First-principles data

r²SCAN+rVV10 run on tetragonal PbTiO3(001) film (space group P4mm) between two short-circuited RuO2-terminated SrRuO3(001) electrodes, 17 cation planes thick, ending in PbO, at -1% biaxial strain, cubic perovskite SrRuO3 strained to fit the film, abrupt single-domain model, at the interface that the polarization points toward (remark: not checked against measurements) finished: areal density of contacts from the film's O to the electrode's Ru = 6.8 per nm², shortest length of contacts from the film's O to the electrode's Ru = 2.17 Å, mean length of contacts from the film's O to the electrode's Ru = 2.17 Å, areal density of contacts from the film's Pb to the electrode's O = 27.1 per nm², shortest length of contacts from the film's Pb to the electrode's O = 2.53 Å, mean length of contacts from the film's Pb to the electrode's O = 2.53 Å
r²SCAN+rVV10 run on orthorhombic (Pca2_1) HfO2(001) ferroelectric capacitor with Ru(0001) electrodes at zero bias, 8 cation planes thick, hcp Ru strained to fit the film, abrupt single-domain model, polarization counted from cubic fluorite, at the interface that the polarization points toward (remark: not checked against measurements; the electrode is strained by up to 6.4%) finished: areal density of contacts from the film's O to the electrode's Ru = 7.6 per nm², shortest length of contacts from the film's O to the electrode's Ru = 2.15 Å, mean length of contacts from the film's O to the electrode's Ru = 2.20 Å, areal density of contacts from the film's Hf to the electrode's Ru = 36.9 per nm², shortest length of contacts from the film's Hf to the electrode's Ru = 2.69 Å, mean length of contacts from the film's Hf to the electrode's Ru = 3.29 Å
r²SCAN+rVV10 run on orthorhombic (Pca2_1) Hf0.5Zr0.5O2(111) ferroelectric capacitor with Ru(0001) electrodes at zero bias, 6 cation planes thick, ordered alloy, hcp Ru strained to fit the film, abrupt single-domain model, polarization counted from cubic fluorite, with 1 O added for each outermost cation at its top interface, polarized away from the top interface, at the interface that the polarization points toward (remark: not checked against measurements) finished: areal density of contacts from the film's O to the electrode's Ru = 6.6 per nm², shortest length of contacts from the film's O to the electrode's Ru = 2.05 Å, mean length of contacts from the film's O to the electrode's Ru = 2.09 Å, areal density of contacts from the film's Zr to the electrode's Ru = 17.7 per nm², shortest length of contacts from the film's Zr to the electrode's Ru = 2.98 Å, mean length of contacts from the film's Zr to the electrode's Ru = 3.44 Å